Calculated properties

Calculations on Ru3Rh (space group No. 221) with RPA@r2SCAN yield a formation energy per atom of 0.06 eV atom⁻¹.

Calculations on TiV3CN3 (space group No. 221) with SevenNet-l3i5 (machine-learned potential) yield a formation energy per atom of -1.04 eV atom⁻¹.

Calculations on TiTaMg2 (space group No. 123) with PBEsol yield a formation energy per atom of 0.31 eV atom⁻¹.

Calculations on WHf3S8 (space group P-6m2) with rVV10 yield a formation energy per atom of -1.27 eV atom⁻¹.

Calculations on ordered In0.5Ga0.5S (space group No. 31) with WC (remark: doubtful: it includes the strain energy of another functional's geometry) yield a formation energy per atom of -0.56 eV atom⁻¹.

Calculations on CuMgAs (space group No. 186) with LDA yield a formation energy per atom of -0.30 eV atom⁻¹.

Calculations on AgPdP (space group No. 216) with vdW-DF-cx yield a formation energy per atom of -0.01 eV atom⁻¹.

With HSE06, we obtain for MgCd3Hg2Te6 (space group No. 156) a formation energy per atom of -0.56 eV atom⁻¹.

Calculations on Zr3Si5 (space group P-62m) with MACE-MPA-0 (machine-learned potential) yield a formation energy per atom of -0.62 eV atom⁻¹.

Calculations on Ba2YO3F (space group No. 129) with HSE06 yield a formation energy per atom of -3.30 eV atom⁻¹.

With PET-OMat-S (machine-learned potential), we obtain for Nb2NiSi2 (space group P4/mbm) a formation energy per atom of -0.54 eV atom⁻¹.

With optB88-vdW, we obtain for HfMoSn2S8 (space group C2/m) (remark: doubtful: it includes the strain energy of another functional's geometry) a formation energy per atom of -0.83 eV atom⁻¹.

Calculations on MgPd4Zn2Ga (space group P4/mmm) with LDA (remark: doubtful: it includes the strain energy of another functional's geometry) yield a formation energy per atom of -0.64 eV atom⁻¹.

With r²SCAN, we obtain for Pb2CuZnO4 (space group No. 123) a formation energy per atom of -0.97 eV atom⁻¹.

Calculations on Ca4Cu (space group Pm-3m) with MACE-MPA-0 (machine-learned potential) yield a formation energy per atom of -0.01 eV atom⁻¹.

Calculations on TaMn4Pt (space group No. 216) with RPA@r2SCAN yield a formation energy per atom of -0.22 eV atom⁻¹.